DFT results

formula & space group & system & functional & cell volume per atom [A^3/atom] \\
\hline
tetragonal CGe$_3$ & P$\bar{4}$m2, no. 115 & - & r2SCAN meta-GGA & 16.9 \\
rhombohedral GaIn$_3$P$_3$Sb & R3m, no. 160 & +3% uniaxial strain along [1-100] & r²SCAN+SOC & 26.9 \\